{"compound": "amorphous phase of In-Ga-Zn-O with 4:1:1 cation stoichiometry", "system": "O atom (bonded to 2 In and 1 Ga; 3.69 Å from the defect) at interstitial H (charge +1; as a hydroxyl; nearest metals Zn at 2.4 Å, Zn at 2.5 Å, In at 2.6 Å, Ga at 2.6 Å and Ga at 2.8 Å)", "method": "LAK on r2SCAN geometries", "remark": "such values missed their lab check; a learned potential made the glass", "quadrupole coupling C_Q of ¹⁷O [MHz]": 5.29}
{"compound": "interstitial F atom beneath the Pd(111) surface", "system": "F coverage 10.1 atoms/nm² (6 per cell), most weakly bound atom at its most stable subsurface site within 2.15 Å of the surface, the rest staying adsorbed", "method": "rev-vdW-DF2", "remark": "a host atom moved far off its site; metastable, as a structure with a displaced host atom lies lower", "height of F above the clean surface's top atoms [Å]": -0.41, "distance from F to the nearest Pd [Å]": 1.99, "distance from F to the nearest other F of the layer [Å]": 2.48, "Bader charge of F [e]": -0.62}